Q: What does transition-state theory on rev-vdW-DF2//r2SCAN+rVV10 give for the reaction SiH3(NiPr2) → SiH2(NiPr2)* + H* (SiH3(NiPr2) = (diisopropylamino)silane) at a full inhibitor layer of aniline (bound by aniline → C6H6N* + ½ H2; 2.6 per nm²) on clean Mo(110) (lateral cell area 1.54 nm², under 10 Pa of gas) (remark: not checked against measurements; a product has no bond to the surface, and might desorb; other bonds change too; with estimated vibrations)?
A: The log10 of the net rate per site in s⁻¹ at 150 °C, ignoring competing reactions is -12.1, the log10 of the net rate per site in s⁻¹ at 250 °C, ignoring competing reactions is -10.2 and the log10 of the net rate per site in s⁻¹ at 350 °C, ignoring competing reactions is -8.8.

Task: estimate the transition-state theory on rev-vdW-DF2//r2SCAN+rVV10 result for the reaction O-H* + HfCp2Me2 → O-Hf(C5H5)2Me* + CH4 (HfCp2Me2 = bis(cyclopentadienyl)dimethylhafnium) at a full inhibitor layer of (dimethylamino)trimethylsilane (bound by SiMe3(NMe2) + H* → SiC3H9* + C2H7N; 2.8 per nm²), less one molecule per cell, on amorphous SiO2 with 4.1×10¹⁴ OH/cm² (lateral cell area 1.45 nm², under 10 Pa of gas) (remark: not checked against measurements; one patch of a glass that a learned potential made; the slab has a lower form; with estimated vibrations).
Answer: log10 of the net rate per site in s⁻¹ at 150 °C, ignoring competing reactions -7.3, log10 of the net rate per site in s⁻¹ at 250 °C, ignoring competing reactions -6.4 and log10 of the net rate per site in s⁻¹ at 350 °C, ignoring competing reactions -5.7